- monoclinic IrSiTe [P2$_{1}$/c], (010) face, thickness t = 12.5 Å: WC electron affinity 4.82 eV
- rhombohedral copper tin chloride (Cu$_{2}$SnCl$_{6}$) [R3], atomically thin sheet, thickness of 2 layers: HSE06+D3 (remark: doubtful) electron affinity 4.58 eV